Simulation summary

Within r2SCAN meta-GGA, Rb2K2OsO4 in C2/m is found to have a calculated E_g^dir of 0.86 eV.
Within HSE06+D3, As₂O₃ in R3m is found to have a formation enthalpy of -1.1 eV per atom. As measured, As2O3 (phase not stated) has a formation enthalpy of -154.67 kcal/mol.
KOsN6 in R-3 was studied in r²SCAN+rVV10, where its cohesion energy equals 4.58 eV per atom.
YBiO₄ in P2/c was studied in r2SCAN meta-GGA, where its formation enthalpy equals -2.2 eV per atom.
Within r2SCAN meta-GGA, YbHf2Ta3Ge3 in I4/mmm (remark: the magnetic order is undecided) is found to have a max. atomic moment of 0.22 Bohr magnetons, a magnetization of 0.02 T, a magnitude of the spin polarization at the Fermi level of 47 % and a magnetic energy difference ΔE = E_other − E_FM (lowest-energy other order) of 0.0 meV per magnetic atom.
Within r2SCAN meta-GGA, Sc2S3 in Pnma is found to have a mean atomic volume of 18 Å^3/atom.
AsCl₅ in Pmmn was studied in r2SCAN meta-GGA, where its mean atomic volume equals 30 Å^3/atom.
Cr2NbWO8 in Cm was studied in r2SCAN meta-GGA, where its formation enthalpy equals -2.5 eV per atom.